DFT results

| Crystal | Space group | Case | Method | Remark | Result |
|---|---|---|---|---|---|
| surface decomposition of AlClI* to AlI* + Cl* on the Al termination of Ni2Al3(10-11) | - | - | optB88-vdW//rev-vdW-DF2 | this method puts whole depositions too far uphill | energy change of the surface reaction, each species adsorbed on its own -0.38 eV |
| 4H-SiC | P63mc | Si on C's site next to interstitial F, on the quasi-cubic site of C, net spin 1 μB at charge +2 and 0 μB at charge +1, in a metastable form at charge +1 | HSE06 + one-dimensional multiphonon theory | one charge is never the lowest (negative U); the carrier changes its orbital on the way; from an extrapolated curve; other routes probably dominate; such values missed their lab check badly, and real capture can be far faster | σ_n (direct multiphonon, 300 K, q = +2) 6e-23 cm²; σ_n (direct multiphonon, 150 K, q = +2) 1.9e-24 cm²; σ_n (direct multiphonon, 450 K, q = +2) 2.3e-21 cm²; direct multiphonon electron capture coefficient at 300 K for the defect in charge state +2 1.2e-15 cm³/s; local Arrhenius activation energy of the electron-capture cross-section σ_n at about 300 K, trap charge +2 before capture 0.20 eV |
| anatase TiO2 | I41/amd, #141 | point defect Co_Ti, charge 0, spin 1/2, about C2v symmetry, nucleus: O with 2 Ti at 1.90 to 1.98 Å and 1 Co at 1.91 Å, 1.91 Å from the atom with the most spin, mean of 2 alike | r2SCAN on HSE06 geometries | a lower, rearranged state exists | oxygen-17 quadrupole coupling constant (QCC) -4.70 MHz; net spin within the atom's Voronoi cell -0.029 electrons |
| CH3CHCH2 adsorbed on Ir(100) | - | - | RPBE//rev-vdW-DF2 | the same calculation in rev-vdW-DF2 missed its lab check | adsorption energy (negative values indicate binding) -0.69 eV; E_f (vs. CH4(g), H2(g)) 2.34 eV |